| Compound | Case | Functional | Remark | Mean initial-state O 1s binding-energy shift (relative to the same atoms without the defect) [eV] |
|---|---|---|---|---|
| low-density amorphous InGaZnO4 (5.24 g/cm³) | 15 non-hydroxyl O atoms (those within 4 Å of the defect) at interstitial H (charge -1; as a hydroxyl; nearest metals In at 2.6 Å, Zn at 2.6 Å, Ga at 3.0 Å, Ga at 3.0 Å and Ga at 3.1 Å) | r²SCAN | not checked against measurements; a learned potential made the glass; metals trap two of the electrons, and in HSE06 such forms are almost never as stable as charge +1; without the cell's charged background, about 0.2 eV higher per unit of positive charge | -0.01 |